{"compound": "(010) Nb2O5 surface", "space_group": "Pmmn", "system": "12.9 Å film", "method": "PBEsol", "computed minimum direct band gap [eV]": 2.354, "measured": "bulk Nb2O5 (orthorhombic, Pbam): band gap = 3.5 eV"}
{"compound": "(110) PtAl surface", "space_group": "P4/mmm", "system": "6.8 Å film", "method": "SevenNet-l3i5 (machine-learned potential)", "surface energy σ [J/m²]": 1.13}